Simulation summary

When Si substituting for Ge (site 2 of 3) in Ti3Ta3Ge4 (space group C2) (1 in 12) is calculated with DFT (PBEsol), the DOS within ~0.4 eV of E_F is 0.392 states/eV per atom.
We ran DFT (PBEsol) on Ba6PtS5 (space group C2/m) and found that its Voigt–Reuss–Hill shear modulus is 25.01 GPa, its Young's modulus (Voigt–Reuss–Hill average) is 63.43 GPa, its ν (Hill average) is 0.268, its isotropic aggregate V_P is 3.909 km/s and its polycrystalline transverse sound velocity is 2.200 km/s.